Relaxed structures from a DFT study of P on C's site at the Si core of the basal 30° Shockley partial in SiC (P63mc)

They can include metastable forms and reference structures, such as a clean host or a free molecule. Learned potentials proposed many of the starting structures, and made any amorphous part.

The defect in the dipole's cell (C447PSi448, net moment 1 μB), relaxed in r2SCAN:
896
Lattice="19.1785 -20.1684 -0.681 18.2296 20.1684 0.7312 0 0 12.3107" pbc="T T T"
Si 26.054 -2.052 -0.03
Si 11.867 0.265 0.045
C 24.369 -2.805 0.146
Si 20.802 -2.197 0.127
C 15.391 -0.33 0.085
C 17.273 -17.955 0.193
Si 20.836 -17.333 0.196
C 20.889 -15.442 0.25
C 20.891 -5.353 0.238
Si 19.097 -4.729 0.225
C 19.042 -2.834 0.155
Si 15.485 -2.218 0.191
C 15.555 -15.432 0.287
Si 19.115 -14.81 0.261
C 19.142 -12.913 0.292
C 24.502 -12.93 0.314
Si 15.587 -12.287 0.326
Si 20.926 -12.292 0.292
C 15.592 -10.403 0.325
C 20.931 -10.399 0.302
Si 17.368 -9.772 0.301
Si 22.711 -9.767 0.322
C 17.36 -7.879 0.282
C 22.702 -7.863 0.313
Si 15.58 -7.261 0.297
Si 20.913 -7.246 0.28
C 15.559 -5.375 0.27
C 26.262 -5.347 0.335
Si 13.779 -4.756 0.31
Si 24.457 -4.711 0.264
C 13.738 -2.863 0.274
Si 10.248 -2.318 0.336
C 13.807 -12.901 0.365
C 10.257 -10.39 0.427
C 26.287 -10.41 0.382
Si 12.037 -9.774 0.375
Si 28.071 -9.78 0.449
C 12.032 -7.892 0.355
Si 10.253 -7.285 0.417
Si 26.271 -7.254 0.374
C 10.249 -5.414 0.421
C 28.066 -7.867 0.476
Si 8.479 -4.785 0.495
Si 29.911 -4.709 0.548
C 8.486 -2.907 0.535
C 31.685 -5.354 0.603
C 29.997 -2.801 0.608
Si 8.666 0.248 0.591
C 3.223 -2.845 0.667
Si 5 -2.221 0.651
Si 31.804 -2.189 0.684
C 5.075 -0.328 0.748
C 31.896 -0.292 0.839
Si 3.327 0.313 0.777
Si 35.43 0.324 0.84
Si 30.169 0.375 0.904
C 3.427 2.202 0.873
Si 7.05 2.785 0.937
C 8.848 2.114 0.988
C 30.21 2.259 1.022
Si 33.745 2.849 0.963
C 7.091 4.683 0.996
Si 5.303 5.334 0.964
Si 7.112 7.853 1.04
Si 28.484 2.977 1.142
Si 10.697 5.293 1.122
Si 32.021 5.377 1.07
C 10.691 7.209 1.124
C 28.491 4.829 1.163
Si 26.711 5.423 1.239
C 26.709 7.299 1.231
Si 12.474 7.848 1.206
Si 28.489 7.906 1.172
C 12.468 9.748 1.215
Si 24.927 10.4 1.227
C 24.93 12.281 1.223
C 24.995 2.259 1.314
C 12.497 4.683 1.258
C 23.181 4.756 1.321
Si 16.076 5.349 1.327
Si 21.402 5.375 1.341
C 16.053 7.246 1.284
C 21.384 7.266 1.309
Si 17.828 7.876 1.304
Si 23.154 7.899 1.284
C 17.82 9.765 1.293
C 23.15 9.777 1.266
Si 14.252 10.387 1.262
Si 19.598 10.4 1.293
C 14.259 12.288 1.284
C 19.607 12.292 1.3
Si 12.481 12.917 1.25
Si 17.832 12.915 1.31
Si 23.16 12.909 1.27
C 17.859 14.804 1.342
C 23.176 14.791 1.301
Si 16.089 15.437 1.342
Si 21.413 15.431 1.338
Si 25.058 0.367 1.434
C 14.339 2.19 1.421
C 19.703 2.218 1.425
Si 12.522 2.785 1.353
Si 17.914 2.838 1.425
Si 23.218 2.871 1.369
C 17.864 4.727 1.357
C 16.143 17.333 1.404
Si 17.932 17.965 1.42
C 23.334 -0.294 1.521
Si 19.799 0.323 1.531
C 18.009 19.86 1.497
C 18.054 -0.321 1.572
Si 14.448 0.299 1.599
C 19.934 -17.959 1.721
Si 18.171 -17.327 1.741
C 16.388 -2.846 1.73
C 21.718 -2.821 1.69
Si 18.141 -2.209 1.683
Si 23.48 -2.175 1.682
C 12.661 -0.352 1.693
C 18.217 -15.438 1.795
Si 16.45 -14.804 1.825
Si 21.793 -14.817 1.798
C 21.819 -12.918 1.829
Si 18.253 -12.291 1.836
C 18.259 -10.401 1.839
Si 20.037 -9.769 1.837
C 14.693 -7.88 1.845
C 20.028 -7.872 1.822
Si 18.244 -7.253 1.814
C 18.221 -5.365 1.777
C 23.576 -5.332 1.814
Si 16.436 -4.739 1.79
Si 21.773 -4.718 1.771
P 27.232 -2.688 1.765
Si 12.825 -2.234 1.806
C 16.473 -12.911 1.856
Si 12.926 -12.274 1.915
Si 23.605 -12.3 1.851
C 12.928 -10.397 1.906
C 23.607 -10.401 1.867
Si 14.702 -9.771 1.866
Si 25.39 -9.774 1.913
C 25.383 -7.862 1.918
Si 12.912 -7.266 1.882
Si 23.594 -7.236 1.857
C 12.892 -5.38 1.865
Si 27.198 -4.888 1.903
Si 11.112 -4.758 1.943
C 11.065 -2.832 1.95
Si 9.365 -9.773 1.974
C 9.362 -7.898 1.961
Si 7.59 -7.276 2.022
Si 28.988 -7.266 2.036
C 7.598 -5.401 2.045
C 29.007 -5.366 2.057
Si 5.84 -4.749 2.105
Si 7.665 -2.259 2.117
Si 32.596 -4.724 2.167
C 5.877 -2.856 2.164
C 32.653 -2.824 2.24
Si 2.353 -2.208 2.217
Si 29.312 -2.081 2.202
C 7.827 -0.368 2.195
Si 34.452 -2.199 2.273
C 2.424 -0.314 2.294
Si 0.673 0.321 2.318
Si 6.026 0.288 2.276
C 34.532 -0.305 2.37
Si 32.779 0.336 2.409
Si 27.643 0.543 2.354
C 6.126 2.174 2.444
Si 4.345 2.819 2.429
C 29.325 -0.242 2.469
C 32.851 2.223 2.499
C 4.395 4.712 2.487
Si 9.78 2.726 2.618
Si 31.102 2.872 2.568
C 9.792 4.644 2.625
C 31.128 4.756 2.615
Si 8.001 5.306 2.559
C 8.009 7.218 2.585
C 27.623 2.363 2.704
Si 29.373 5.421 2.694
C 29.378 7.297 2.703
Si 9.794 7.843 2.653
C 9.79 9.749 2.68
Si 11.577 10.379 2.747
Si 25.853 2.922 2.824
C 25.828 4.793 2.797
Si 13.395 5.327 2.799
Si 24.054 5.4 2.844
C 13.376 7.229 2.761
C 24.044 7.283 2.82
Si 15.155 7.864 2.811
Si 20.493 7.886 2.846
Si 25.819 7.906 2.776
C 15.146 9.757 2.808
C 20.487 9.771 2.83
C 25.816 9.778 2.758
Si 16.928 10.394 2.83
Si 22.263 10.404 2.809
C 11.586 12.282 2.775
C 16.937 12.29 2.844
C 22.27 12.291 2.811
Si 15.159 12.913 2.833
Si 20.498 12.915 2.84
C 11.607 2.135 2.895
C 22.352 2.234 2.928
Si 15.236 2.824 2.948
Si 20.571 2.851 2.95
C 15.19 4.713 2.867
C 20.525 4.738 2.892
Si 18.743 5.362 2.889
C 18.721 7.256 2.85
C 15.188 14.806 2.867
C 20.521 14.801 2.872
Si 18.755 15.436 2.891
C 18.801 17.329 2.949
C 26.034 -0.213 3.009
Si 22.435 0.341 3.044
C 17.035 2.207 2.973
C 15.4 -0.334 3.129
C 20.692 -0.309 3.089
Si 17.144 0.311 3.086
C 19.041 -2.834 3.236
Si 20.8 -2.197 3.21
C 17.274 -17.955 3.271
Si 20.838 -17.334 3.272
C 20.889 -15.443 3.327
Si 19.115 -14.811 3.338
C 15.56 -5.376 3.344
C 20.891 -5.353 3.317
Si 19.097 -4.729 3.305
C 13.739 -2.867 3.331
C 24.402 -2.791 3.278
Si 15.486 -2.222 3.256
Si 11.789 0.254 3.294
C 15.555 -15.432 3.364
C 13.808 -12.901 3.443
C 19.142 -12.914 3.37
C 24.5 -12.927 3.392
Si 15.587 -12.287 3.402
Si 20.926 -12.292 3.37
C 15.592 -10.403 3.399
C 20.931 -10.399 3.379
Si 17.368 -9.772 3.378
Si 22.712 -9.768 3.4
C 12.033 -7.892 3.432
C 17.36 -7.879 3.358
C 22.702 -7.864 3.392
Si 15.58 -7.261 3.374
Si 20.913 -7.246 3.359
Si 13.78 -4.758 3.382
Si 24.468 -4.701 3.355
C 10.257 -10.388 3.505
C 26.287 -10.41 3.463
Si 12.037 -9.774 3.451
Si 28.072 -9.781 3.531
Si 10.253 -7.286 3.485
Si 26.276 -7.252 3.48
C 10.247 -5.416 3.491
C 26.27 -5.342 3.452
Si 26.121 -2.045 3.465
C 28.068 -7.869 3.556
Si 8.476 -4.79 3.584
Si 29.911 -4.715 3.637
C 8.474 -2.918 3.645
Si 10.227 -2.316 3.596
C 31.685 -5.355 3.681
C 3.224 -2.845 3.739
C 30.002 -2.809 3.746
Si 5.002 -2.221 3.72
Si 31.805 -2.183 3.809
C 5.084 -0.327 3.792
Si 3.331 0.313 3.835
Si 8.592 0.262 3.84
C 31.882 -0.289 3.947
Si 35.432 0.325 3.921
C 3.429 2.202 3.948
Si 30.135 0.38 4.028
Si 7.035 2.801 4.022
Si 33.746 2.849 4.042
Si 5.299 5.339 4.043
C 8.812 2.138 4.085
C 30.215 2.256 4.117
C 7.083 4.693 4.075
Si 32.023 5.378 4.149
Si 7.111 7.853 4.119
C 10.217 -0.507 4.158
Si 28.478 2.932 4.23
C 28.487 4.804 4.244
Si 10.699 5.294 4.197
C 10.692 7.209 4.201
C 12.503 4.687 4.329
Si 26.714 5.419 4.318
C 26.71 7.297 4.309
Si 12.475 7.847 4.285
Si 28.489 7.909 4.25
C 12.469 9.748 4.297
C 23.15 9.778 4.343
Si 14.252 10.387 4.341
Si 24.927 10.402 4.304
C 24.93 12.282 4.299
Si 12.481 12.916 4.33
Si 23.16 12.91 4.345
C 24.99 2.281 4.393
Si 12.535 2.795 4.424
Si 23.215 2.877 4.446
C 17.862 4.726 4.435
C 23.178 4.761 4.398
Si 16.074 5.348 4.405
Si 21.401 5.378 4.418
C 16.052 7.245 4.362
C 21.383 7.268 4.386
Si 17.828 7.876 4.382
Si 23.154 7.899 4.361
C 17.819 9.765 4.371
Si 19.598 10.4 4.371
C 14.26 12.288 4.363
C 19.607 12.292 4.379
Si 17.832 12.915 4.388
C 17.859 14.804 4.421
C 23.176 14.792 4.374
Si 16.09 15.437 4.422
Si 21.413 15.432 4.413
Si 25.091 0.403 4.512
C 14.355 2.191 4.493
C 19.699 2.217 4.504
Si 17.91 2.837 4.503
C 16.145 17.333 4.486
Si 17.933 17.965 4.499
C 23.35 -0.283 4.587
Si 19.787 0.323 4.611
C 18.01 19.859 4.577
C 12.845 -0.367 4.749
C 18.035 -0.319 4.652
Si 14.533 0.298 4.66
C 19.937 -17.96 4.799
Si 18.172 -17.328 4.819
Si 21.774 -4.719 4.85
C 16.376 -2.842 4.808
C 21.71 -2.82 4.772
Si 18.133 -2.208 4.761
Si 23.467 -2.171 4.776
C 18.218 -15.439 4.873
Si 16.45 -14.804 4.904
Si 21.791 -14.813 4.876
C 16.472 -12.911 4.934
C 21.817 -12.915 4.907
Si 18.253 -12.29 4.913
Si 23.605 -12.299 4.929
C 18.258 -10.401 4.917
C 23.607 -10.401 4.946
Si 14.707 -9.777 4.944
Si 20.037 -9.77 4.915
C 14.704 -7.893 4.923
C 20.026 -7.872 4.899
Si 18.242 -7.253 4.891
Si 23.592 -7.237 4.936
C 12.926 -5.419 4.942
C 18.217 -5.364 4.855
C 23.576 -5.339 4.891
Si 16.431 -4.738 4.868
C 27.197 -2.734 4.933
Si 12.87 -2.261 4.879
Si 12.926 -12.273 4.992
C 12.928 -10.395 4.984
Si 25.39 -9.773 4.995
C 9.365 -7.89 5.04
C 25.38 -7.864 5.004
Si 12.929 -7.286 4.959
Si 11.152 -4.838 5.017
Si 27.191 -4.669 4.988
C 11.165 -3.009 5.019
Si 9.366 -9.769 5.053
Si 7.589 -7.277 5.101
Si 28.968 -7.232 5.114
C 7.591 -5.405 5.125
C 28.976 -5.32 5.133
Si 5.83 -4.755 5.184
Si 32.597 -4.726 5.247
C 5.845 -2.87 5.243
Si 7.602 -2.251 5.198
Si 29.037 -2.139 5.245
C 32.666 -2.831 5.328
Si 2.36 -2.208 5.295
C 7.615 -0.359 5.295
Si 34.457 -2.2 5.357
C 2.442 -0.314 5.371
C 34.539 -0.305 5.448
Si 0.681 0.319 5.396
Si 5.93 0.303 5.368
C 29.169 -0.255 5.518
Si 32.791 0.338 5.483
C 6.102 2.188 5.524
Si 4.335 2.831 5.509
C 32.855 2.225 5.578
Si 31.106 2.874 5.648
C 4.389 4.72 5.566
Si 8.003 5.307 5.636
Si 9.799 2.739 5.686
C 9.797 4.651 5.702
C 31.13 4.758 5.694
C 8.01 7.218 5.664
Si 9.794 7.843 5.732
C 27.589 2.376 5.777
Si 29.375 5.423 5.764
C 13.375 7.227 5.841
C 29.379 7.298 5.778
C 9.789 9.75 5.759
C 25.817 9.781 5.835
Si 11.572 10.388 5.825
C 10.243 -0.516 5.898
Si 25.836 2.941 5.9
C 15.188 4.713 5.948
C 25.822 4.805 5.877
Si 13.392 5.324 5.881
Si 24.05 5.406 5.921
C 18.721 7.256 5.928
C 24.042 7.288 5.898
Si 15.154 7.864 5.89
Si 20.493 7.887 5.923
Si 25.819 7.907 5.853
C 15.146 9.757 5.886
C 20.487 9.772 5.908
Si 16.928 10.393 5.908
Si 22.264 10.404 5.887
C 11.572 12.298 5.853
C 16.937 12.289 5.922
C 22.271 12.292 5.889
Si 15.16 12.913 5.912
Si 20.499 12.916 5.918
C 15.189 14.804 5.946
C 20.523 14.802 5.949
C 25.944 -0.283 6.041
C 11.637 2.153 5.954
C 22.352 2.235 6.005
Si 15.232 2.823 6.029
Si 20.571 2.851 6.027
C 20.525 4.739 5.969
Si 18.743 5.363 5.966
Si 18.756 15.437 5.969
C 18.805 17.331 6.028
Si 22.441 0.343 6.112
Si 27.59 0.559 6.14
C 17.031 2.207 6.055
C 15.39 -0.33 6.24
C 20.695 -0.309 6.162
Si 11.867 0.265 6.2
Si 17.138 0.312 6.183
C 17.274 -17.955 6.35
C 19.038 -2.834 6.312
C 24.421 -2.801 6.338
Si 15.484 -2.219 6.346
Si 20.797 -2.197 6.288
Si 20.837 -17.333 6.351
C 15.555 -15.432 6.443
C 20.889 -15.442 6.405
Si 19.115 -14.81 6.416
C 19.142 -12.913 6.448
Si 20.926 -12.292 6.448
C 17.359 -7.879 6.437
Si 20.912 -7.247 6.436
C 15.558 -5.376 6.424
C 20.889 -5.355 6.394
Si 19.096 -4.73 6.381
Si 24.466 -4.701 6.431
C 13.737 -2.863 6.429
Si 26.201 -2.136 6.378
C 13.807 -12.901 6.521
C 24.503 -12.929 6.47
Si 15.587 -12.287 6.482
C 15.592 -10.403 6.48
C 20.93 -10.399 6.457
C 26.289 -10.409 6.541
Si 12.037 -9.773 6.531
Si 17.368 -9.772 6.456
Si 22.711 -9.767 6.478
C 12.033 -7.892 6.511
C 22.7 -7.865 6.47
Si 15.58 -7.261 6.452
Si 26.281 -7.219 6.548
C 26.275 -5.304 6.513
Si 13.778 -4.756 6.465
Si 10.248 -2.318 6.491
C 10.258 -10.389 6.582
Si 28.071 -9.773 6.607
C 28.066 -7.857 6.633
Si 10.253 -7.285 6.572
C 10.249 -5.413 6.576
Si 8.479 -4.785 6.651
Si 29.9 -4.699 6.706
C 8.486 -2.907 6.69
Si 8.666 0.248 6.746
C 31.677 -5.35 6.758
C 3.224 -2.845 6.823
C 29.947 -2.8 6.774
Si 5.001 -2.221 6.806
Si 31.766 -2.189 6.859
C 5.076 -0.328 6.904
Si 3.328 0.313 6.933
C 31.885 -0.294 6.999
Si 35.43 0.324 6.999
C 3.427 2.203 7.029
Si 30.148 0.35 7.074
C 8.848 2.114 7.143
Si 7.05 2.785 7.092
Si 33.745 2.849 7.121
Si 5.303 5.334 7.12
C 30.204 2.246 7.184
C 7.091 4.683 7.151
Si 32.021 5.377 7.228
Si 7.113 7.854 7.197
Si 28.482 2.975 7.298
C 28.491 4.83 7.318
Si 10.697 5.294 7.278
C 10.691 7.209 7.281
Si 28.49 7.907 7.328
C 12.497 4.683 7.414
Si 26.712 5.427 7.395
C 16.053 7.246 7.44
C 26.71 7.302 7.386
Si 12.473 7.851 7.363
Si 23.154 7.9 7.439
C 12.466 9.752 7.373
C 17.82 9.765 7.449
C 23.15 9.778 7.421
Si 14.25 10.389 7.419
Si 19.598 10.4 7.448
Si 24.927 10.401 7.383
C 14.256 12.29 7.44
C 24.93 12.281 7.378
Si 12.475 12.922 7.407
Si 23.16 12.909 7.425
C 24.993 2.259 7.465
Si 12.522 2.785 7.508
Si 23.217 2.872 7.523
C 17.863 4.727 7.513
C 23.18 4.757 7.476
Si 16.075 5.35 7.482
Si 21.401 5.376 7.496
C 21.384 7.267 7.464
Si 17.828 7.877 7.46
C 19.607 12.292 7.456
Si 17.832 12.915 7.466
C 17.859 14.804 7.498
C 23.177 14.791 7.456
Si 16.089 15.437 7.5
Si 21.414 15.431 7.494
Si 25.063 0.361 7.583
C 14.339 2.19 7.576
C 19.7 2.219 7.58
Si 17.912 2.839 7.58
C 16.146 17.332 7.566
Si 17.933 17.965 7.578
C 18.05 -0.321 7.726
C 23.332 -0.293 7.674
Si 19.794 0.324 7.685
C 18.01 19.86 7.654
C 21.715 -2.822 7.844
Si 18.136 -2.21 7.837
Si 23.482 -2.18 7.835
C 12.66 -0.352 7.848
Si 14.448 0.299 7.754
C 19.935 -17.959 7.876
Si 18.172 -17.326 7.896
C 18.219 -5.366 7.932
Si 16.435 -4.739 7.945
Si 21.773 -4.719 7.925
C 16.384 -2.846 7.885
C 18.218 -15.438 7.95
Si 16.45 -14.804 7.981
Si 21.794 -14.817 7.953
C 16.473 -12.911 8.012
C 21.82 -12.917 7.985
Si 18.253 -12.291 7.991
Si 23.607 -12.298 8.006
C 18.259 -10.402 7.994
C 23.609 -10.399 8.022
Si 14.702 -9.771 8.022
Si 20.036 -9.77 7.992
C 14.693 -7.88 8.001
C 20.026 -7.873 7.976
Si 12.912 -7.266 8.037
Si 18.243 -7.254 7.969
Si 23.592 -7.235 8.012
C 12.892 -5.379 8.021
C 23.573 -5.338 7.968
C 27.206 -2.722 7.964
Si 12.825 -2.234 7.961
Si 12.926 -12.273 8.07
C 12.927 -10.396 8.062
Si 9.365 -9.773 8.13
Si 25.392 -9.766 8.068
C 9.363 -7.898 8.117
C 25.383 -7.853 8.073
Si 11.112 -4.758 8.098
Si 27.19 -4.659 8.057
C 11.065 -2.832 8.105
Si 7.59 -7.275 8.177
Si 28.967 -7.225 8.191
C 7.599 -5.401 8.2
C 28.975 -5.317 8.21
Si 5.84 -4.749 8.261
Si 32.588 -4.722 8.322
C 5.878 -2.856 8.319
Si 7.665 -2.259 8.272
Si 29.055 -2.158 8.311
C 7.827 -0.368 8.35
C 32.64 -2.825 8.394
Si 2.355 -2.208 8.373
Si 34.442 -2.199 8.429
C 2.425 -0.314 8.45
Si 6.027 0.287 8.432
C 34.526 -0.305 8.525
Si 0.674 0.321 8.473
Si 27.631 0.555 8.498
C 29.27 -0.291 8.616
Si 32.77 0.334 8.564
C 6.126 2.174 8.599
Si 4.346 2.819 8.585
C 4.395 4.712 8.643
C 32.848 2.221 8.654
Si 31.097 2.865 8.724
Si 8.001 5.306 8.714
C 8.01 7.218 8.741
Si 9.78 2.726 8.774
C 9.792 4.644 8.781
C 31.127 4.753 8.771
Si 9.793 7.846 8.809
C 9.788 9.754 8.836
C 27.616 2.372 8.86
C 25.827 4.798 8.95
Si 29.373 5.42 8.85
C 13.376 7.23 8.917
C 29.378 7.297 8.859
Si 25.818 7.906 8.932
C 25.816 9.779 8.914
Si 11.57 10.391 8.903
C 11.57 12.3 8.931
Si 25.849 2.93 8.972
C 15.19 4.714 9.022
C 20.524 4.739 9.047
Si 13.394 5.328 8.955
Si 18.743 5.363 9.044
Si 24.053 5.403 8.998
C 18.721 7.256 9.005
C 24.043 7.285 8.975
Si 15.155 7.866 8.967
Si 20.493 7.887 9.001
C 15.145 9.759 8.963
C 20.487 9.771 8.985
Si 16.927 10.394 8.985
Si 22.263 10.404 8.965
C 16.935 12.291 9
C 22.27 12.291 8.967
Si 15.156 12.915 8.989
Si 20.499 12.915 8.995
C 15.183 14.807 9.022
C 20.521 14.801 9.027
Si 18.756 15.436 9.046
C 26.041 -0.24 9.13
C 11.607 2.135 9.05
C 17.034 2.207 9.129
C 22.349 2.235 9.08
Si 15.236 2.824 9.104
Si 20.569 2.852 9.104
C 18.804 17.329 9.105
C 20.686 -0.309 9.24
Si 17.143 0.312 9.241
Si 22.428 0.342 9.19
C 15.399 -0.334 9.285
C 17.274 -17.955 9.425
Si 20.838 -17.333 9.427
C 19.034 -2.835 9.388
C 24.43 -2.789 9.402
Si 15.485 -2.222 9.412
Si 20.791 -2.198 9.357
Si 26.219 -2.113 9.397
Si 11.79 0.254 9.449
C 15.556 -15.431 9.519
C 20.89 -15.442 9.482
Si 19.116 -14.81 9.493
C 19.142 -12.914 9.525
C 24.5 -12.926 9.547
Si 20.926 -12.292 9.525
C 20.93 -10.4 9.534
Si 17.368 -9.772 9.534
C 17.359 -7.879 9.514
C 22.699 -7.867 9.545
Si 15.58 -7.261 9.53
Si 20.911 -7.248 9.513
C 15.559 -5.376 9.499
C 20.887 -5.356 9.47
Si 13.779 -4.758 9.538
Si 19.095 -4.73 9.459
Si 24.469 -4.695 9.501
C 13.738 -2.867 9.487
C 13.808 -12.901 9.598
Si 15.587 -12.287 9.557
C 15.592 -10.402 9.555
C 26.289 -10.41 9.615
Si 12.037 -9.773 9.607
Si 22.71 -9.769 9.554
C 12.033 -7.892 9.588
Si 10.253 -7.286 9.64
Si 26.28 -7.219 9.619
C 10.247 -5.416 9.646
C 26.274 -5.304 9.585
C 10.257 -10.388 9.66
Si 28.07 -9.772 9.684
C 28.065 -7.856 9.71
Si 8.476 -4.79 9.739
C 31.675 -5.35 9.836
Si 29.896 -4.701 9.786
C 8.474 -2.918 9.801
Si 10.227 -2.316 9.752
C 3.225 -2.845 9.894
C 29.939 -2.803 9.863
Si 5.002 -2.221 9.875
Si 31.758 -2.185 9.938
C 5.085 -0.327 9.947
Si 3.332 0.313 9.99
Si 8.593 0.262 9.995
C 31.863 -0.292 10.094
Si 35.431 0.325 10.073
C 3.43 2.202 10.103
Si 30.106 0.356 10.164
C 8.812 2.138 10.24
Si 7.035 2.801 10.177
Si 33.745 2.849 10.195
C 7.083 4.693 10.23
Si 5.299 5.339 10.198
C 10.217 -0.507 10.314
C 30.205 2.242 10.267
Si 32.022 5.378 10.302
Si 7.112 7.854 10.273
Si 28.475 2.929 10.384
C 28.486 4.803 10.4
Si 10.699 5.294 10.351
C 10.692 7.21 10.356
Si 12.474 7.851 10.439
Si 28.488 7.908 10.406
C 24.988 2.282 10.532
C 12.503 4.687 10.484
Si 26.713 5.418 10.472
C 16.052 7.245 10.517
C 21.383 7.268 10.542
C 26.71 7.296 10.464
Si 17.828 7.876 10.538
Si 23.154 7.899 10.516
C 12.466 9.753 10.45
C 17.819 9.765 10.526
C 23.15 9.778 10.498
Si 14.25 10.389 10.496
Si 19.598 10.4 10.526
Si 24.927 10.402 10.46
C 14.255 12.291 10.518
C 19.606 12.292 10.534
C 24.93 12.282 10.455
Si 12.474 12.922 10.484
Si 17.832 12.915 10.543
Si 23.161 12.91 10.501
C 23.177 14.792 10.529
Si 25.083 0.405 10.616
C 14.355 2.191 10.648
Si 12.535 2.795 10.579
Si 23.215 2.878 10.595
C 17.862 4.726 10.591
C 23.178 4.761 10.552
Si 16.074 5.348 10.56
Si 21.401 5.378 10.573
C 17.859 14.804 10.575
Si 16.089 15.437 10.575
Si 21.414 15.432 10.569
C 16.146 17.332 10.635
C 23.345 -0.283 10.727
C 19.699 2.217 10.659
Si 17.911 2.837 10.659
Si 17.933 17.965 10.652
C 18.009 19.86 10.731
C 18.035 -0.319 10.808
Si 14.533 0.298 10.816
Si 19.787 0.323 10.765
C 21.703 -2.821 10.91
Si 18.133 -2.209 10.916
Si 23.455 -2.172 10.881
C 12.845 -0.367 10.905
C 19.937 -17.96 10.953
Si 18.172 -17.328 10.973
C 18.218 -15.438 11.028
Si 21.79 -14.813 11.032
Si 18.242 -7.253 11.047
C 18.217 -5.364 11.01
C 23.572 -5.341 11.038
Si 16.431 -4.738 11.024
Si 21.771 -4.72 10.999
C 16.376 -2.842 10.964
C 27.184 -2.728 11.001
Si 12.87 -2.261 11.035
Si 16.45 -14.804 11.058
C 16.472 -12.91 11.089
C 21.817 -12.916 11.063
Si 12.926 -12.273 11.147
Si 18.253 -12.29 11.069
Si 23.605 -12.3 11.084
C 12.928 -10.395 11.139
C 18.258 -10.401 11.072
C 23.606 -10.402 11.1
Si 14.707 -9.777 11.099
Si 20.037 -9.77 11.07
Si 25.389 -9.775 11.141
C 14.704 -7.893 11.078
C 20.026 -7.872 11.055
C 25.378 -7.867 11.14
Si 12.929 -7.286 11.115
Si 23.59 -7.239 11.084
C 12.926 -5.419 11.098
Si 27.182 -4.666 11.128
Si 9.366 -9.77 11.208
C 9.365 -7.89 11.195
Si 11.152 -4.838 11.172
C 11.165 -3.009 11.175
Si 7.589 -7.277 11.256
Si 28.966 -7.228 11.269
C 7.591 -5.405 11.28
C 28.972 -5.315 11.292
Si 5.83 -4.755 11.339
Si 32.595 -4.726 11.395
C 5.845 -2.87 11.399
Si 7.602 -2.251 11.354
Si 29.03 -2.143 11.389
C 32.663 -2.83 11.457
Si 2.36 -2.208 11.45
Si 34.454 -2.199 11.499
C 7.615 -0.359 11.45
C 2.442 -0.313 11.526
Si 0.681 0.32 11.55
Si 5.93 0.303 11.523
C 34.537 -0.305 11.598
Si 32.787 0.338 11.626
C 29.165 -0.26 11.682
C 6.102 2.188 11.679
C 32.853 2.225 11.729
Si 4.335 2.831 11.665
C 4.389 4.72 11.721
Si 9.799 2.739 11.841
Si 31.105 2.875 11.793
C 31.13 4.758 11.845
Si 8.003 5.307 11.791
C 8.009 7.219 11.818
C 27.59 2.37 11.937
C 9.797 4.651 11.857
Si 29.374 5.423 11.918
C 29.378 7.298 11.933
Si 9.794 7.844 11.886
C 9.789 9.751 11.912
C 25.821 4.8 12.031
Si 13.392 5.324 12.035
C 13.375 7.227 11.994
Si 15.154 7.864 12.044
Si 25.818 7.906 12.009
C 15.146 9.757 12.04
C 25.817 9.78 11.991
Si 11.571 10.389 11.98
Si 22.264 10.404 12.042
C 11.571 12.3 12.009
C 22.271 12.292 12.044
C 10.243 -0.516 12.053
C 11.637 2.153 12.11
Si 25.835 2.933 12.05
C 15.189 4.712 12.103
C 20.526 4.738 12.124
Si 18.744 5.362 12.122
Si 24.05 5.404 12.076
C 18.721 7.256 12.083
C 24.042 7.286 12.053
Si 20.494 7.887 12.079
C 20.487 9.771 12.063
Si 16.928 10.393 12.063
C 16.936 12.289 12.077
Si 15.159 12.913 12.066
Si 20.499 12.916 12.073
C 15.187 14.804 12.099
C 20.522 14.802 12.104
Si 18.756 15.437 12.123
C 25.913 -0.226 12.159
C 17.032 2.207 12.211
C 22.357 2.234 12.158
Si 15.233 2.823 12.184
Si 20.573 2.85 12.182
C 18.805 17.331 12.181
C 20.699 -0.309 12.316
Si 17.139 0.312 12.339
Si 22.446 0.341 12.26
Si 27.588 0.552 12.297
